1. Sn5S9Se, two-dimensional (2D) nanosheet, isotropic in-plane strain of +1%: PBE (remark: doubtful) ionization potential 6.38 eV
2. mercuric bromide (HgBr2), two-dimensional (2D) nanosheet: PBE ionization potential 7.08 eV
3. indium gallium sulfide InGaS2, two-dimensional (2D) nanosheet: HSEsol (remark: doubtful) ionization potential 6.82 eV
4. Sc4S3Se3, two-dimensional (2D) nanosheet: vdW-DF2 ionization potential 6.75 eV
5. NiH2O2, sheet: MS2 ionization potential 2.61 eV
6. WSSe, two-dimensional (2D) nanosheet: PBE0@PBE (remark: doubtful) ionization potential 6.39 eV
7. SiP, sheet: PBEsol ionization potential 5.78 eV
8. Sn2GeS6, two-dimensional (2D) nanosheet: HSE06 ionization potential 7.27 eV
9. BiSbSeTe2, sheet: PW91 ionization potential 5.06 eV
10. indium gallium telluride In3GaTe4, two-dimensional (2D) nanosheet: PBE ionization potential 5.41 eV
11. Si2AsP, two-dimensional (2D) nanosheet, isotropic in-plane strain of -1%: PBEsol ionization potential 5.60 eV
12. tungsten molybdenum selenide WMoSe4, two-dimensional (2D) nanosheet, isotropic in-plane strain of +2.4%: PBE ionization potential 5.30 eV
13. CoCrCl6, sheet: PBEsol ionization potential 6.42 eV
14. Bi2Te3, sheet, +2% uniaxial strain along a shortest lattice vector: RPBE+D3 ionization potential 5.31 eV
15. SnGeBi4Te8, two-dimensional (2D) nanosheet, +1% uniaxial strain along the shortest lattice vector: PBE ionization potential 4.10 eV
16. SnSb2Te4, two-dimensional (2D) nanosheet: revPBE ionization potential 4.70 eV
17. Na2H6SnS6, sheet: r²SCAN ionization potential 5.92 eV
18. ZrSSe, two-dimensional (2D) nanosheet: HSE06@PBE ionization potential 6.37 eV
19. cadmium titanium chloride CdTiCl6, two-dimensional (2D) nanosheet, isotropic in-plane strain of +0.8%: HSE06 ionization potential 8.74 eV
20. Al6TeS2Se3, two-dimensional (2D) nanosheet: r²SCAN (remark: doubtful) ionization potential 6.02 eV
21. BiGaS3, sheet: HSE06@PBE ionization potential 6.45 eV
22. GeSSe, two-dimensional (2D) nanosheet: r²SCAN ionization potential 6.06 eV
23. GeBi2Te4, two-dimensional (2D) nanosheet: HSE06 (remark: doubtful) ionization potential 4.77 eV
24. W2SSe3, two-dimensional (2D) nanosheet: RPBE (remark: doubtful) ionization potential 4.90 eV